Computed values

N12 run on ThBi (Imma), Sb substituting for Bi (next to 4 Bi and 8 Th), 1 in 16 finished: electronic density of states near the Fermi level (within about 0.4 eV) = 1.137 states/eV per atom
r²SCAN run on Nb5C4N (R-3m), O substituting for N, 1 in 4 finished: electronic density of states near the Fermi level (within about 0.4 eV) = 0.363 states/eV per atom
LDA run on Zr2SnS6 (P-3m1), neutral Sn-on-S antisite (site 2 of 3), 36-atom cell, from the pure elements (remark: doubtful: it includes the strain energy of another functional's geometry) finished: formation energy E_f = 1.54 eV
rVV10 run on FeNb2TeS5 (Cm) (remark: doubtful: the cell and its end members may not have kept one structure) finished: mixing energy relative to FeNb₂S₆ and FeNb₂Te₆ in the C2/m structure = 3.833 meV atom⁻¹
r2SCAN+D3(BJ) run on monoclinic W₂Re₃S₆Se₄ (Cm, #8) finished: cell volume per atom = 18.9 Å^3/atom
PBEsol run on La2SbTe3 (P4/nmm), (100) surface, 8.8 Å film finished: specific surface energy = 0.70 J m⁻²
BLYP run on tetragonal V₈Ru (I4/mmm, #139), (101) facet, 5.6 Å thick layer finished: electronic density of states near the Fermi level (within about 0.2 eV) = 1.422 states/eV per atom
DD-RSH-CAM run on tetragonal Si₅C₃ (I-42m, #121), neutral Si vacancy (V_Si) (3-fold site), 40-atom supercell (remark: doubtful: a label or description may not fit the structure that was computed) finished: calculated largest Eg near the Fermi energy = 0.683 eV, calculated energy gap between occupied and unoccupied states = 0.410 eV
r2SCAN+D3(BJ)-ATM run on orthorhombic barium zinc oxide (BaZnO₂) (Cmcm, #63), neutral Zn vacancy (V_Zn), 32-atom supercell finished: total magnetic moment per cell = 2 Bohr magnetons, largest local magnetic moment (spin contribution) = 0.257 Bohr magnetons
PBEsol run on VFe₂Pt₂, (001) surface slab, approximately 8 Å in thickness, {110}-oriented with respect to the parent tetragonal axes (remark: doubtful) finished: unit-cell edge length a = 3.730 Å, cell length b = 8.328 Å, mean nearest-neighbour distance = 2.550 Å, thickness between the outermost atoms = 7.357 Å
r2SCAN+D3(BJ) run on cubic Sr₂P (Fd-3m, #227) finished: electronic density of states near the Fermi level (within about 0.4 eV) = 0.433 states/eV per atom
r²SCAN run on InSiTe3 (P-31m), Co substituting for Te, 1 in 18 finished: total magnetic moment per cell = 1 Bohr magnetons, largest local magnetic moment (spin contribution) = 1.508 Bohr magnetons